Hf$_2$P (hafnium phosphide) (P-62m, #189) | r2SCAN meta-GGA | density of states within about 0.2 eV of the Fermi level: 0.603 states/eV per atom
silver (Cmcm, #63) | DFT-LDA | density of states within about 0.2 eV of the Fermi level: 0.235 states/eV per atom | mean Fermi velocity: 13.16 10⁵ m/s | energy relative to the fcc structure: 124.2 meV/atom
intermetallic RuCu$_2$Al$_6$ (P-3m1, #164) | GGA-PBEsol | density of states within about 0.2 eV of the Fermi level: 0.384 states/eV per atom
Sr$_2$TaSnO$_6$ (strontium tantalum tin oxide) (P4/mmm, #123), under 1.5 GPa pressure | GGA-PBE (remark: doubtful) | density of states within about 0.2 eV of the Fermi level: 0.131 states/eV per atom
Sr$_2$TiNbO$_6$ (strontium titanium niobium oxide) (P4/mmm, #123), (001) in-plane biaxial strain of -2% | vdW-DF-cx | density of states within about 0.2 eV of the Fermi level: 0.194 states/eV per atom
Hf$_2$CS$_2$ (I4/mmm, #139) | GGA-PBE (remark: doubtful) | density of states within about 0.2 eV of the Fermi level: 0.065 states/eV per atom
HfTaS2Se2 (P3m1) | PBE+D3(BJ) | density of states within about 0.2 eV of the Fermi level: 0.380 states/eV per atom
HfWTi$_2$Si$_4$ (hafnium tungsten titanium silicide) (Pm, #6), uniaxially strained by +1.6% along [100], zero transverse strain | GGA-PBE | density of states within about 0.2 eV of the Fermi level: 0.539 states/eV per atom